{"formula": "tetragonal Pd3Ca2Sb4", "sg": "I4/mmm", "case": "after r2SCAN structural relaxation", "xc": "LAK", "average Fermi velocity [×10⁵ m/s]": 6.07}
{"formula": "monoclinic HfO2", "case": "Ir_i center, μ_tot(q = +2) = 1 μB, μ_tot(q = +1) = 0 μB", "xc": "r²SCAN", "remark": "the host also self-traps holes; from an extrapolated curve; such barriers missed their lab check, and real ones can be far lower", "classical barrier to hole trapping by the defect in charge state +1, from configuration-coordinate curves [eV]": 0.18}
{"formula": "gas-phase dissociative ionization e⁻ + AsH2(iPr) → AsH2 + iPr⁺ + 2 e⁻", "xc": "ωB97M-V//ωB97X-D3(BJ)", "remark": "not checked against measurements", "thermochemical threshold at 0 K [eV]": 9.67}
{"formula": "beta-Si3N4", "sg": "P63/m", "case": "C on Si's site next to C on Si's site, charge -1, spin 1/2, about C1 symmetry, nucleus: Si with 4 N at 1.63 to 1.80 Å, 2.98 Å from the atom with the most spin", "xc": "r2SCAN on HSE06 geometries", "remark": "this charge is never the stable one; the isotropic part lacks core polarization", "isotropic part of the ²⁹Si hyperfine tensor [MHz]": -48.8, "silicon-29 dipolar hyperfine coupling constant (A∥ − A_iso)/2 [MHz]": -2.63}
{"formula": "dissociative electron attachment to gas-phase PdCl2 yielding Cl⁻ and PdCl", "xc": "ωB97M-V//ωB97X-D3(BJ)", "remark": "not checked against measurements", "thermochemical threshold at 0 K [eV]": -1.51}
{"formula": "the reaction O3* → O2* + O* on Ru(0001) precovered with 1.3 (Cp) per nm²", "case": "1.59 nm² cell", "xc": "RPBE//rev-vdW-DF2", "remark": "no saddle, as the path falls straight to the products; a reactant or product has no intact minimum; further bonds break past the saddle", "peak energy of the proposed reaction pathway with respect to the gaseous reactant [eV]": -2.53}
{"formula": "AlB2", "sg": "P6/mmm", "case": "(0001) top surface, current along [11-20], single crystal with fully diffuse surfaces", "xc": "r2SCAN + a Boltzmann size-effect model", "remark": "not checked against measurements; its bulk resistivity comes from a calculation that missed its lab check", "resistivity of a 5 nm wide square wire at 295 K [μΩ-cm]": 30.8, "resistivity of a 10 nm wide square wire at 295 K [μΩ-cm]": 17.5, "resistivity of a 20 nm wide square wire at 295 K [μΩ-cm]": 10.7}
{"formula": "an intermediate of the gas-phase ligand exchange Ti(CH3)Cl3 + Al(CH3)3 → Ti(CH3)2Cl2 + Al(CH3)2Cl", "case": "singlet, with both the old and the new bonds", "xc": "ωB97X-D3(BJ)", "S − S(separated reactants) at 298 K and 1 bar [J/(mol K)]": -191.4, "r(Ti–Al) for the extra bond linking the two reactants [Å]": 2.65, "MBO(Ti–Al) for the additional bond between reactants 1 and 2": 0.22, "r(Ti–C) for the extra bond linking the two reactants [Å]": 2.56, "MBO(Ti–C) for the additional bond between reactants 1 and 2": 0.38, "sum of Hirshfeld charges on the atoms of the first reactant [e]": -0.11}
{"formula": "Si dangling bond (backed by three N) near the interface of SiO2 on Si3N4 (model 2)", "case": "within non-crystalline Si3N4, 5.4 Å from interface no. 1", "xc": "HSE", "remark": "one site in one model; the defect moves or rebonds away from this site", "spin-only total magnetic moment of the supercell, charge state -1 [μB]": 0.00, "shortest bond length of the Si atom, to N, charge state -1 [Å]": 1.707, "IAO charge of the Si atom, charge state -1 [e]": 1.10}
{"formula": "hydroxylated m-ZrO2(-111) with 4.5 bridging OH/nm²", "case": "reaction RuCp2 → Ru(C5H5)* + C5H5* (RuCp2 = bis(cyclopentadienyl)ruthenium), cell footprint 1.33 nm², gas pressure set to 10 Pa", "xc": "transition-state theory on HSE06-D3(BJ)//r2SCAN+rVV10", "remark": "r2SCAN+rVV10 missed its lab check on sticking probabilities; the product can fall back, so it assumes a further step that takes 1 s; the saddle may be that of another motion; with estimated vibrations", "log10 of the net turnover frequency in s⁻¹ at 150 °C, neglecting competing reactions": -15.3, "log10 of the net turnover frequency in s⁻¹ at 250 °C, neglecting competing reactions": -14.7, "log10 of the net turnover frequency in s⁻¹ at 350 °C, neglecting competing reactions": -14.3, "log10 of the net turnover frequency in s⁻¹ at 450 °C, neglecting competing reactions": -14.1}
{"formula": "a-InGaZnO (In:Ga:Zn = 3:1:2)", "case": "O atom (bonded to 1 Ga and 2 Zn; 3.09 Å from the defect) at an O vacancy holding one H (charge +1; as H on metal; the missing O was bonded to 2 In, 1 Ga and 1 Zn; nearest metals Zn at 2.0 Å, In at 2.1 Å, Ga at 2.3 Å, In at 2.5 Å and Zn at 3.2 Å)", "xc": "HSE06 on r2SCAN geometries", "remark": "such values missed their lab check; a learned potential made the glass", "¹⁷O quadrupolar coupling constant C_Q [MHz]": 5.27}
{"formula": "electron-induced loss of a singly charged hydrogen cation from gas-phase BH2(SiH3) leaving neutral BH(SiH3) and 2 free electrons", "xc": "PBE0-D3(BJ)//ωB97X-D3(BJ)", "remark": "not checked against measurements", "thermochemical threshold at 0 K [eV]": 17.78}
{"formula": "wurtzite AlN", "sg": "P6_3mc", "case": "Mo_i center, defect charge q = 0, n_def = 1 × 10^20 cm^-3, T = 300 K, RTA solution", "xc": "HSE06 (partly with r2SCAN force constants) + T-matrix and Boltzmann transport", "remark": "the same calculation in r2SCAN missed its lab check; from a small supercell, whose images affect the defect strongly", "phonon frequency at 50% cumulative lattice thermal conductivity [THz]": 3.1, "phonon MFP at 50% thermal conductivity accumulation [nm]": 410}
{"formula": "gaseous MnCp(CO)2(NCMe)", "case": "NCMe: acetonitrile", "xc": "PBE0-D3(BJ)", "dipole moment μ [D]": 5.76, "HOMO energy, E_HOMO [eV]": -5.52, "calculated ΔE_HOMO-LUMO [eV]": 4.95, "ZPE [kJ mol⁻¹]": 395.4, "S°(298 K) [J/(mol K)]": 482, "calculated harmonic wavenumber of the strongest IR absorption band [cm⁻¹]": 2017}
{"formula": "freestanding single-vacancy graphene (one C removed) with one H atom on it", "case": "at its landing site", "xc": "RPBE-D3(0) on r2SCAN+rVV10 geometries", "net spin magnetic moment μ_s [μB]": 0.96}
{"formula": "4H-SiC", "sg": "P63mc", "case": "B on C's site next to interstitial C, 4H polytype, charge 0, spin 1/2, on the quasi-cubic site of C, about Cs symmetry, nucleus: Si with 3 C at 1.86 to 1.87 Å and 1 B at 1.87 Å, 2.88 Å from the atom with the most spin", "xc": "DD-PBE0 on HSE06 geometries", "remark": "this charge is never the stable one; the isotropic part lacks core polarization", "isotropic part of the ²⁹Si hyperfine tensor [MHz]": -127, "silicon-29 dipolar hyperfine coupling constant (A∥ − A_iso)/2 [MHz]": -13.1}
{"formula": "the reaction MoOCl2* → MoOCl* + Cl* on Mo(321)", "xc": "rev-vdW-DF2", "remark": "this method puts whole depositions too far uphill", "ΔE_r (each adsorbed species calculated separately) [eV]": -0.66}
{"formula": "amorphous InGaZnO4 (cooled at 3 K/ps)", "case": "O atom (bonded to 1 In, 1 Ga and 1 Zn; 2.69 Å from the defect) at an O vacancy (charge 0; the missing O was bonded to 1 Ga and 2 Zn; nearest metals Ga at 1.4 Å, Zn at 1.8 Å, Zn at 1.9 Å, Ga at 2.9 Å and Ga at 3.0 Å)", "xc": "r²SCAN", "remark": "such values missed their lab check; a learned potential made the glass", "¹⁷O quadrupolar coupling constant C_Q [MHz]": 5.13, "asymmetry η_Q of the quadrupole coupling tensor": 0.37}
{"formula": "orthorhombic IrTaSi", "sg": "Pnma", "case": "structure optimized with r2SCAN, axes chosen so that c > a > b", "xc": "LAK", "ballistic conductance per unit area across the (001) plane [×10¹⁵ S/m²]": 0.133, "ballistic conductance per unit area across the (100) plane [×10¹⁵ S/m²]": 0.149, "ballistic conductance per unit area across the (010) plane [×10¹⁵ S/m²]": 0.188, "ballistic conductance per unit area across the (110) plane [×10¹⁵ S/m²]": 0.176, "ballistic conductance per unit area across the (101) plane [×10¹⁵ S/m²]": 0.145, "ballistic conductance per unit area across the (011) plane [×10¹⁵ S/m²]": 0.179}
{"formula": "Pca2_1 Hf0.5Zr0.5O2(111) ferroelectric capacitor with Mo(111) electrodes under short-circuit boundary conditions", "case": "6 cation planes thick, ordered alloy, bcc Mo strained to fit the film, abrupt single-domain model, polarization counted from cubic fluorite, at the interface that the polarization points toward", "xc": "r2SCAN+rVV10", "remark": "not checked against measurements; the electrode is strained by up to 7.2%", "2D density of O(film)···Mo(electrode) close contacts [per nm²]": 6.6, "closest O(film)···Mo(electrode) contact [Å]": 2.02, "average O–Mo contact length (O in the film, Mo in the electrode) [Å]": 2.04, "2D density of Hf(film)···Mo(electrode) close contacts [per nm²]": 11.0, "closest Hf(film)···Mo(electrode) contact [Å]": 3.09, "average Hf–Mo contact length (Hf in the film, Mo in the electrode) [Å]": 3.43}
{"formula": "the fifth intermediate in the aqueous cleavage of the Si-N bond of SiF3-N(SiH3)2 (a cluster model of silicon nitride) by water (helped by F⁻)", "case": "3 further explicit waters, etchant at 1 mol/L, associative path; at this point: adduct", "xc": "ωB97M-V/SMD//B3LYP-D4", "WBI of the Si–N bond to the leaving group": 0.54, "partial charge on the central Si from IAO population analysis [e]": 1.97, "IAO partial charge of the leaving nitrogen atom [e]": -1.16, "WBI(Si–O, new bond)": 0.77}
{"formula": "adsorbed CH2NH2 on the silicon-terminated (210) surface of TiSi (indexed with b < c < a)", "xc": "r2SCAN+rVV10//rev-vdW-DF2", "remark": "the same calculation in rev-vdW-DF2 missed its lab check", "formation energy w.r.t. CH4(g) + NH3(g) + H2(g) [eV]": 0.59}
{"formula": "gas-phase dissociation SiMe(OMe)2 → Si(OMe)2 + CH3", "xc": "PBE0-D3(BJ)//ωB97X-D3(BJ)", "remark": "not checked against measurements", "bond dissociation energy at 0 K [eV]": 1.82}
{"formula": "P-4m2 Si3Ge with 2.5×10²⁰ Sn atoms/cm³ occupying 2.08% of the Ge positions", "case": "chemically ordered alloy, periodic neutral impurities, r2SCAN lattice of the undoped host, spin-orbit coupling neglected", "xc": "r²SCAN", "remark": "not checked against measurements", "ΔE_V on doping (host-core aligned) [eV]": 0.010, "spectral weight retained by the valence band edge [%]": 99, "fraction of the valence band edge state on tin [%]": 1.4, "E_C(doped) − E_C(undoped) with the host cores aligned [eV]": -0.001, "Bloch spectral weight of the CB edge [%]": 100, "fraction of the conduction band edge state on tin [%]": 1.0}